Pa-3 MgTe2(110) on Fm-3m Rb2SnCl6(110), fit 2 / r2SCAN+rVV10 with HSE06 band edges / VBO (MgTe2 − Rb2SnCl6): 2.40 eV / CBO (MgTe2 − Rb2SnCl6): 0.365 eV
Pnma BaI2(001) on Pmc21 AlGaN2(010) [wurtzite (10-10)], fit 3 / r2SCAN+rVV10 with HSE06 band edges / VBO (BaI2 − AlGaN2): -0.369 eV / CBO (BaI2 − AlGaN2): -0.861 eV
LuPO4(110) (I4_1/amd)/SrS(100) (Fm-3m) heterostructure / r2SCAN+rVV10 with HSE06 band edges / VBO (LuPO4 − SrS): -2.90 eV / CBO (LuPO4 − SrS): 1.97 eV
GeSe(001) (Pnma)/Cu2GeSe3(010) (Cc) heterostructure / r2SCAN+rVV10 with HSE06 band edges / VBO (GeSe − Cu2GeSe3): 0.516 eV / CBO (GeSe − Cu2GeSe3): 1.36 eV
KYS2(0001) (R-3m)/Ta3N5(001) (Cmcm) heterostructure / r2SCAN+rVV10 with HSE06 band edges / VBO (KYS2 − Ta3N5): -0.0771 eV / CBO (KYS2 − Ta3N5): 0.939 eV
KMnF3(100) (Pm-3m)/Si(100) (Fd-3m) heterostructure / r2SCAN+rVV10 with HSE06 band edges / VBO (KMnF3 − Si): -2.45 eV / CBO (KMnF3 − Si): 1.51 eV
MgSc2S4(100) (Fd-3m)/SnO(001) (P4/nmm) heterostructure / r2SCAN+rVV10 with HSE06 band edges / VBO (MgSc2S4 − SnO): -2.39 eV / CBO (MgSc2S4 − SnO): -0.0250 eV
CrSBr(001) (Pmmn)/CaO(100) (Fm-3m) heterostructure / r2SCAN+rVV10 with HSE06 band edges / VBO (CrSBr − CaO): -0.925 eV / CBO (CrSBr − CaO): -4.50 eV